First-principles data

Q: What does RPBE give for diffusion of the pair of substitutional Cl and a vacancy on Si sites along the Σ5 (310)[001] symmetric tilt grain boundary in fluorite NiSi2 (remark: not checked against measurements)?
A: The segregation energy relative to the same defect in bulk NiSi₂ (negative = favourable) is -0.98 eV.

Task: estimate the RPBE result for diffusion of the pair of substitutional B and a vacancy on Si sites along the coincidence interface of Si-terminated NiSi2(111) with Ti-terminated TiN(111) (matched at 7:12 surface cells, rotated by 10.9°, TiN strained by -2.8% and -2.8%) (remark: the same calculation in r2SCAN missed its lab check; an idealized interface).
Answer: segregation energy relative to the same defect in bulk NiSi₂ (negative = favourable) -0.85 eV